Simulation summary

We ran DFT (PBEsol) on CuAlAs2P2 (space group C2) and found that its directionally averaged hole effective mass (harmonic mean) is 0.379 m_0.

We ran PBE+U on MnRbCs2F6 (space group I4/mmm, tetragonal) and found that its net magnetization is 0.40 μ_B/atom.

When TiRhAl2 (space group R-3m) is calculated with DFT (PBE), the ΔE_f is -0.43 eV atom⁻¹.

We ran DFT (PBEsol) on an isolated sheet of PtTiS2Se2 and found that its calculated band gap E_g is 0.16 eV.